| compound | symmetry | case | functional | calculated band gap [eV] |
|---|---|---|---|---|
| La3YO4F4 | I4mm | - | r2SCAN | 4.89 |
| Heusler InCu2Ti | Fm-3m, no. 225 | - | PBEsol+DMFT | 0.00 |
| orthorhombic ordered Mg0.5Zn0.5Se | Pmn2_1, no. 31 | - | HSE06 | 2.35 |
| cubic Rb2NaBeF6 (rubidium sodium beryllium fluoride) | Fm-3m, no. 225 | - | HSE06 | 0.00 |
| Rb4Ta3NbO12 | Im-3m | on the lattice of K4Ta3NbO12 | r2SCAN | 2.39 |
| CdCN2 | R-3m | +1.5% uniaxial strain along [1-100] | r2SCAN | 2.69 |
| trigonal WTa5CN5 | P3m1, no. 156 | - | HSE06 | 0.00 |
| orthorhombic SnSi4C2Ge3 | Imm2, no. 44 | - | LAK | 0.00 |